Within PET-MAD-S 1.6 (machine-learned potential), Cs2PoAt6 [No. 225] is found to have a speed of sound (longitudinal, polycrystalline) of 1.551 km/s, a shear sound speed (polycrystalline) of 0.898 km/s and a Debye temperature derived from elastic moduli of 79.14 K.
NiMnCl6 [No. 162] was studied in DFT (LDA), where its largest single-site spin moment (m_max) equals 2.651 μ_B.
Within DFT-PBEsol, Ni substituting for Cr in Cr2Si2O7 [C2/m] (1 in 6) (remark: not the ground state) is found to have a cell spin magnetic moment of 16 μ_B and a largest single-site spin moment (m_max) of 2.457 μ_B.
A neutral Zr vacancy in LaZrPd6 [P4/mmm] (32-atom cell, from the pure elements) was studied in DFT-HSE06 (remark: doubtful: it includes the strain energy of another functional's geometry), where its E_f equals 4.7 eV.
Within DFT-r2SCAN, a Sn2Ge3C(100) slab [No. 44] (3.9 Å film) is found to have an ionization potential of 4.8 eV.
Within vdW-DF2, a neutral phosphorus antisite on the aluminum site (P_Al) in Al2Ga2P3Sb [No. 5] (32-atom cell) is found to have a cell spin magnetic moment of 0.001 μ_B and a largest single-site spin moment (m_max) of 0.000 μ_B.
Within DFT-HSE06, palladium incorporated on the copper sublattice (Pd_Cu) (next to 5 Al, 2 Cu and 3 Pt) in Al4Cu3Pt2 [No. 10] (1 in 12) is found to have a mean density of states in a window of roughly ±0.4 eV centred on EF of 0.284 states/eV per atom.
Within DFT-HSE06, zirconium incorporated on the scandium sublattice (Zr_Sc) in Sc2NO [No. 166] (1 in 26) is found to have a substitution energy E_sub of 0.9 eV.
The (11-20) surface of SrY2S3 [P-3m1] (5.9 Å film) was studied in DFT-PBEsol, where its mean density of states in a window of roughly ±0.2 eV centred on EF equals 0.436 states/eV per atom.
Within DFT-PBEsol, a film, in (110) orientation, of Al2Co3Mg (about 8 Å thick, with Tl for the outermost Al) is found to have a vacuum work function of 4.1 eV.
Within DFT-HSE06, selenium incorporated on the oxygen sublattice (Se_O) in scheelite-type calcium molybdate [No. 88] (1 in 16) is found to have a substitution energy E_sub of 4.3 eV.
Within DFT-HSE06, a neutral W vacancy in Ti2WCu [P4/mmm] (32-atom cell) is found to have a mean density of states in a window of roughly ±0.4 eV centred on EF of 0.800 states/eV per atom.
SnInPt2Ba [No. 11] was studied in DFT-PBEsol, where its bulk elastic modulus equals 90 GPa.
BaAgF6 [C2/m] was studied in DFT-PBEsol, where its ΔHf equals -2.0 eV per atom.
a CoMn3Si(001) slab [No. 198] (9.0 Å film) was studied in PET-OMat-S (machine-learned potential), where its γ_surf equals 2.5 J m-2.
Within HSEsol, a GaIn2PSb2(11-20) slab [No. 156] (6.5 Å film) is found to have a calculated band gap of 0.8 eV.
Within DFT (LDA), a BiZr(001) slab [No. 129] (18.8 Å film) is found to have a mean density of states in a window of roughly ±0.2 eV centred on EF of 0.602 states/eV per atom.
Within DFT (LDA), chlorine incorporated on the tellurium sublattice (Cl_Te) in stannite CdCu2SiTe4 [No. 121] (1 in 16) (remark: doubtful) is found to have a cell spin magnetic moment of 0.000 μ_B and a largest single-site spin moment (m_max) of 0.000 μ_B.
a Ga2IrSr2(010) slab [No. 12] (6.5 Å film) was studied in PET-OMat-S (machine-learned potential), where its γ_surf equals 0.7 J m-2.
a TaCrC2(110) slab [No. 123] (10.8 Å film) was studied in PBEsol+DMFT, where its max. long-lived d moment (PM state) equals 1.520 μ_B and its largest instantaneous d-shell moment m_inst equals 2.360 μ_B.
In3AuSr2 [No. 8] was studied in optB88-vdW, where its mean density of states in a window of roughly ±0.4 eV centred on EF equals 0.471 states/eV per atom.
Within rVV10, an ultrathin sheet of VMg2I6 [No. 162] (1 layer) is found to have a largest single-site spin moment (m_max) of 2.724 μ_B.
A neutral H interstitial in Zr6B2CS3 [P-1] (36-atom cell, from the pure elements) was studied in DFT-HSE06 (remark: doubtful: it includes the strain energy of another functional's geometry), where its E_f equals 0.2 eV.
A neutral oxygen-site vacancy (V_O) (next to 2 Sc and 1 Ta) in Ta2AlScO8 [No. 10] (24-atom cell) was studied in DFT-r2SCAN, where its average outward breathing displacement of the defect's nearest neighbours equals 0.079 angstrom and its largest host-atom relaxation distance equals 0.147 angstrom.